tetragonal Pu2Pt4GaSi3 in P-4m2, No. 115; DFT (r2SCAN); dNN(Pt–Si) 2.37 Å; dNN(Pt–Ga) 2.49 Å; dNN(Pu–Pt) 3.20 Å
monoclinic YAu2Al3 in C2/m, No. 12; DFT (r2SCAN); elastic constant C46 -2.4 GPa
monoclinic Hf3Fe2Pd2As4 in Pm, No. 6; DFT (r2SCAN); ρλ product along the least favorable axis 184 ×10⁻¹⁶ Ω m²; current spin polarisation P -27 %
monoclinic Ca2Ru2C3 in P2_1/c, No. 14; DFT (r2SCAN); imaginary dielectric function ε2 (interband only) at 0.5 eV 30; imaginary dielectric function ε2 (interband only) at 0.75 eV 22; imaginary dielectric function ε2 (interband only) at 1 eV 14; imaginary dielectric function ε2 (interband only) at 1.25 eV 13; imaginary dielectric function ε2 (interband only) at 1.5 eV 15; imaginary dielectric function ε2 (interband only) at 2 eV 17